Computed values

moly disilicide (I4/mmm, no. 139), substrate-free layer, 1.81 nm thick, parallel to the (110) plane, 8 atomic layers thick, [1-1-1] transport direction, T = 300 K by PBEsol on rescaled r2SCAN geometries (remark: not checked against measurements) → conductance per unit width in the ballistic limit 7.30 G₀/nm, ballistic conductance normalised to cross-sectional area 0.313 ×10¹⁵ S/m², specific ballistic conductance (G/A) divided by its bulk value 2.01, electrical conductivity normalized to the bulk value for the same constant relaxation time 1.14
RhAl (Pm-3m), free-standing 0.63 nm thick (110) film, 3 atomic layers, with 8 H atoms/nm² adsorbed in an ordered layer on the top face, 300 K, current along [1-10] by RPBE on rescaled r2SCAN geometries (remark: not checked against measurements) → conductance per unit width in the ballistic limit 4.87 G₀/nm, ballistic conductance normalised to cross-sectional area 0.590 ×10¹⁵ S/m², specific ballistic conductance (G/A) divided by its bulk value 1.41, electrical conductivity normalized to the bulk value for the same constant relaxation time 1.09, fraction of the adsorbate-free film's ballistic conductance along the same lattice direction 0.891
Pt (Fm-3m), free-standing 1.8 nm thick (110) film, 13 atomic layers, 300 K, current along [001] by RPBE on rescaled PBEsol geometries (remark: not checked against measurements) → Sharvin conductance per width GSh/W at a Fermi-level offset of -0.2 eV 37.8 G₀/nm, Sharvin conductance per width GSh/W at a Fermi-level offset of -0.1 eV 40.6 G₀/nm, Sharvin conductance per width GSh/W at a Fermi-level offset of +0.1 eV 31.6 G₀/nm, Sharvin conductance per width GSh/W at a Fermi-level offset of +0.2 eV 25.7 G₀/nm
PtAl (P213), free-standing 0.98 nm thick (100) film, 8 atomic layers, both faces Al/Pt-terminated and cut 0.92 Å above the next Al/Pt layer, 300 K, current along the less conductive in-plane <100> axis by PBEsol on rescaled r2SCAN geometries (remark: not checked against measurements) → Sharvin conductance per width GSh/W at a Fermi-level offset of -0.2 eV 4.75 G₀/nm, Sharvin conductance per width GSh/W at a Fermi-level offset of -0.1 eV 5.23 G₀/nm, Sharvin conductance per width GSh/W at a Fermi-level offset of +0.1 eV 5.42 G₀/nm, Sharvin conductance per width GSh/W at a Fermi-level offset of +0.2 eV 5.10 G₀/nm
columbium (Im-3m, no. 229), substrate-free layer, 0.47 nm thick, parallel to the (110) plane, 2 atomic layers thick, [001] transport direction, T = 300 K by PBEsol + non-self-consistent spin-orbit coupling on rescaled r2SCAN geometries (remark: not checked against measurements) → conductance per unit width in the ballistic limit 12.6 G₀/nm, ballistic conductance normalised to cross-sectional area 2.11 ×10¹⁵ S/m², specific ballistic conductance (G/A) divided by its bulk value 1.07, electrical conductivity normalized to the bulk value for the same constant relaxation time 1.04
molybdenum (Im-3m, no. 229), substrate-free layer, 0.63 nm thick, parallel to the (100) plane, slab of 4 atomic layers, ordered N adlayer (10.1 atoms/nm²) on the top surface, 300 K, transport along [011] by PBEsol on rescaled r2SCAN geometries (remark: not checked against measurements; functionals differ widely on its moments) → Sharvin conductance per width GSh/W at a Fermi-level offset of -0.2 eV 8.43 G₀/nm, Sharvin conductance per width GSh/W at a Fermi-level offset of -0.1 eV 9.50 G₀/nm, Sharvin conductance per width GSh/W at a Fermi-level offset of +0.1 eV 10.8 G₀/nm, Sharvin conductance per width GSh/W at a Fermi-level offset of +0.2 eV 10.7 G₀/nm
RuAl (Pm-3m), free-standing 1.12 nm thick (111) film, 13 atomic layers, both faces Al-terminated, with 6.5 H atoms/nm² adsorbed in an ordered layer on the top face, 300 K, current along [10-1] by PBEsol on rescaled r2SCAN geometries (remark: not checked against measurements) → Sharvin conductance per width GSh/W at a Fermi-level offset of -0.2 eV 12.7 G₀/nm, Sharvin conductance per width GSh/W at a Fermi-level offset of -0.1 eV 12.3 G₀/nm, Sharvin conductance per width GSh/W at a Fermi-level offset of +0.1 eV 10.3 G₀/nm, Sharvin conductance per width GSh/W at a Fermi-level offset of +0.2 eV 9.37 G₀/nm
cobalt monosilicide (P213, no. 198), substrate-free layer, 0.66 nm thick, parallel to the (100) plane, 12 atomic layers, both surfaces Co/Si-terminated and cut 0.87 Å above the next Co/Si plane, T = 300 K, transport along the higher-conductivity in-plane <100> direction by PBEsol on rescaled r2SCAN geometries (remark: not checked against measurements; functionals differ widely on its moments) → Sharvin conductance per width GSh/W at a Fermi-level offset of -0.2 eV 2.85 G₀/nm, Sharvin conductance per width GSh/W at a Fermi-level offset of -0.1 eV 2.98 G₀/nm, Sharvin conductance per width GSh/W at a Fermi-level offset of +0.1 eV 3.57 G₀/nm, Sharvin conductance per width GSh/W at a Fermi-level offset of +0.2 eV 3.33 G₀/nm
WC (P-6m2), free-standing 1.85 nm thick (0001) film, 13 atomic layers, both faces W-terminated, 300 K, current along [11-20] by PBEsol on rescaled r2SCAN geometries (remark: not checked against measurements) → conductance per unit width in the ballistic limit 8.86 G₀/nm, ballistic conductance normalised to cross-sectional area 0.373 ×10¹⁵ S/m², specific ballistic conductance (G/A) divided by its bulk value 1.23, electrical conductivity normalized to the bulk value for the same constant relaxation time 1.25
MoP (P-6m2), free-standing 3.02 nm thick (0001) film, 19 atomic layers, both faces Mo-terminated, 300 K, current along [1-100] by PBEsol + non-self-consistent spin-orbit coupling on rescaled r2SCAN geometries (remark: not checked against measurements) → Sharvin conductance per width GSh/W at a Fermi-level offset of -0.2 eV 23.4 G₀/nm, Sharvin conductance per width GSh/W at a Fermi-level offset of -0.1 eV 24.5 G₀/nm, Sharvin conductance per width GSh/W at a Fermi-level offset of +0.1 eV 21.8 G₀/nm, Sharvin conductance per width GSh/W at a Fermi-level offset of +0.2 eV 21.0 G₀/nm
Cu (Fm-3m), free-standing 0.25 nm thick (110) film, 2 atomic layers, 300 K, current along [1-10] by PBEsol on rescaled r2SCAN geometries (remark: not checked against measurements) → conductance per unit width in the ballistic limit 4.71 G₀/nm, ballistic conductance normalised to cross-sectional area 1.45 ×10¹⁵ S/m², specific ballistic conductance (G/A) divided by its bulk value 1.22, electrical conductivity normalized to the bulk value for the same constant relaxation time 1.24
elemental rhodium (Fm-3m, no. 225), substrate-free layer, 1.14 nm thick, parallel to the (100) plane, 6 atomic layers thick, [011] transport direction, T = 300 K by PBEsol on rescaled r2SCAN geometries (remark: not checked against measurements) → Sharvin conductance per width GSh/W at a Fermi-level offset of -0.2 eV 27.8 G₀/nm, Sharvin conductance per width GSh/W at a Fermi-level offset of -0.1 eV 27.9 G₀/nm, Sharvin conductance per width GSh/W at a Fermi-level offset of +0.1 eV 26.5 G₀/nm, Sharvin conductance per width GSh/W at a Fermi-level offset of +0.2 eV 27.6 G₀/nm
wolfram (Im-3m, no. 229), substrate-free layer, 0.46 nm thick, parallel to the (111) plane, 5 atomic layers thick, [10-1] transport direction, T = 300 K by PBEsol + non-self-consistent spin-orbit coupling on rescaled r2SCAN geometries (remark: not checked against measurements; very sensitive to the Fermi level) → Sharvin conductance per width GSh/W at a Fermi-level offset of -0.2 eV 4.34 G₀/nm, Sharvin conductance per width GSh/W at a Fermi-level offset of -0.1 eV 3.85 G₀/nm, Sharvin conductance per width GSh/W at a Fermi-level offset of +0.1 eV 1.26 G₀/nm, Sharvin conductance per width GSh/W at a Fermi-level offset of +0.2 eV 2.20 G₀/nm
titanium disilicide (Fddd, no. 70), substrate-free layer, 1.7 nm thick, parallel to the (001) plane, [100] transport at 300 K, thickness of 8 atomic layers, lattice parameters ordered a < b < c by r2SCAN (remark: not checked against measurements) → Sharvin conductance per width GSh/W at a Fermi-level offset of -0.2 eV 11.3 G₀/nm, Sharvin conductance per width GSh/W at a Fermi-level offset of -0.1 eV 11.5 G₀/nm, Sharvin conductance per width GSh/W at a Fermi-level offset of +0.1 eV 12.5 G₀/nm, Sharvin conductance per width GSh/W at a Fermi-level offset of +0.2 eV 14.1 G₀/nm
titanium(III) nitride (Fm-3m, no. 225), substrate-free layer, 0.75 nm thick, parallel to the (110) plane, 5 atomic layers thick, [001] transport direction, T = 300 K by r2SCAN (remark: not checked against measurements) → conductance per unit width in the ballistic limit 7.74 G₀/nm, ballistic conductance normalised to cross-sectional area 0.801 ×10¹⁵ S/m², specific ballistic conductance (G/A) divided by its bulk value 0.712, electrical conductivity normalized to the bulk value for the same constant relaxation time 0.462
ruthenium monosilicide (Pm-3m, no. 221), substrate-free layer, 1.77 nm thick, parallel to the (111) plane, 21 atomic layers thick, Si-terminated top and bottom, current in the [1-21] direction at 300 K by PBEsol on rescaled r2SCAN geometries (remark: not checked against measurements) → conductance per unit width in the ballistic limit 10.1 G₀/nm, ballistic conductance normalised to cross-sectional area 0.444 ×10¹⁵ S/m², specific ballistic conductance (G/A) divided by its bulk value 0.977, electrical conductivity normalized to the bulk value for the same constant relaxation time 0.747
Al (Fm-3m), free-standing 5.07 nm thick (111) film, 22 atomic layers, 300 K, current along [10-1] by RPBE on rescaled r2SCAN geometries (remark: not checked against measurements) → Sharvin conductance per width GSh/W at a Fermi-level offset of -0.2 eV 77.3 G₀/nm, Sharvin conductance per width GSh/W at a Fermi-level offset of -0.1 eV 77.2 G₀/nm, Sharvin conductance per width GSh/W at a Fermi-level offset of +0.1 eV 77.7 G₀/nm, Sharvin conductance per width GSh/W at a Fermi-level offset of +0.2 eV 78.0 G₀/nm
dimolybdenum nitride (I41/amd, no. 141), substrate-free layer, 0.37 nm thick, parallel to the (101) plane, 6 atomic planes, both surfaces ending in Mo 0.94 Å above the adjacent Mo/N plane as cut, [010] transport direction, at 300 K by r2SCAN (remark: not checked against measurements; magnetic here, unlike the bulk, perhaps spuriously) → Sharvin conductance per width GSh/W at a Fermi-level offset of -0.2 eV 3.27 G₀/nm, Sharvin conductance per width GSh/W at a Fermi-level offset of -0.1 eV 3.00 G₀/nm, Sharvin conductance per width GSh/W at a Fermi-level offset of +0.1 eV 3.11 G₀/nm, Sharvin conductance per width GSh/W at a Fermi-level offset of +0.2 eV 2.70 G₀/nm
NiSi (Pnma), free-standing 0.56 nm thick (001) film, 8 atomic layers, both faces Si-terminated and cut 0.59 Å above the next Ni layer, 300 K, current along [100] by RPBE on rescaled r2SCAN geometries (remark: not checked against measurements; a slightly lower magnetic state may exist) → conductance per unit width in the ballistic limit 4.60 G₀/nm, ballistic conductance normalised to cross-sectional area 0.629 ×10¹⁵ S/m², specific ballistic conductance (G/A) divided by its bulk value 0.987, electrical conductivity normalized to the bulk value for the same constant relaxation time 0.560
Os (P63/mmc), free-standing 4.1 nm thick (0001) film, 19 atomic layers, 300 K, current along [1-100] by PBEsol + non-self-consistent spin-orbit coupling on rescaled r2SCAN geometries (remark: not checked against measurements; a lower magnetic state may have been missed) → Sharvin conductance per width GSh/W at a Fermi-level offset of -0.2 eV 59.4 G₀/nm, Sharvin conductance per width GSh/W at a Fermi-level offset of -0.1 eV 59.7 G₀/nm, Sharvin conductance per width GSh/W at a Fermi-level offset of +0.1 eV 61.8 G₀/nm, Sharvin conductance per width GSh/W at a Fermi-level offset of +0.2 eV 62.5 G₀/nm
iridium (Fm-3m, no. 225), substrate-free layer, 1.11 nm thick, parallel to the (111) plane, 5 atomic layers thick, [1-21] transport direction, T = 300 K by RPBE on rescaled r2SCAN geometries (remark: not checked against measurements) → conductance per unit width in the ballistic limit 25.0 G₀/nm, ballistic conductance normalised to cross-sectional area 1.73 ×10¹⁵ S/m², specific ballistic conductance (G/A) divided by its bulk value 0.875, electrical conductivity normalized to the bulk value for the same constant relaxation time 0.741
PtSi (Pnma), free-standing 1.08 nm thick (010) film, 6 atomic layers, 300 K, current along [100] by PBEsol on rescaled r2SCAN geometries (remark: not checked against measurements) → Sharvin conductance per width GSh/W at a Fermi-level offset of -0.2 eV 5.30 G₀/nm, Sharvin conductance per width GSh/W at a Fermi-level offset of -0.1 eV 5.28 G₀/nm, Sharvin conductance per width GSh/W at a Fermi-level offset of +0.1 eV 5.71 G₀/nm, Sharvin conductance per width GSh/W at a Fermi-level offset of +0.2 eV 4.97 G₀/nm
NiAl (Pm-3m), free-standing 0.72 nm thick (100) film, 5 atomic layers, both faces Al-terminated, with 6.1 Cl atoms/nm² adsorbed in an ordered layer on the top face, 300 K, current along [010] by PBEsol on rescaled r2SCAN geometries (remark: not checked against measurements) → Sharvin conductance per width GSh/W at a Fermi-level offset of -0.2 eV 9.16 G₀/nm, Sharvin conductance per width GSh/W at a Fermi-level offset of -0.1 eV 8.04 G₀/nm, Sharvin conductance per width GSh/W at a Fermi-level offset of +0.1 eV 8.40 G₀/nm, Sharvin conductance per width GSh/W at a Fermi-level offset of +0.2 eV 8.84 G₀/nm
CoSi2 (Fm-3m), free-standing 3.07 nm thick (111) film, 30 atomic layers, both faces Si-terminated and cut 0.77 Å above the next Co layer, 300 K, current along [1-21] by PBEsol on rescaled r2SCAN geometries (remark: not checked against measurements) → Sharvin conductance per width GSh/W at a Fermi-level offset of -0.2 eV 31.3 G₀/nm, Sharvin conductance per width GSh/W at a Fermi-level offset of -0.1 eV 30.6 G₀/nm, Sharvin conductance per width GSh/W at a Fermi-level offset of +0.1 eV 28.5 G₀/nm, Sharvin conductance per width GSh/W at a Fermi-level offset of +0.2 eV 26.3 G₀/nm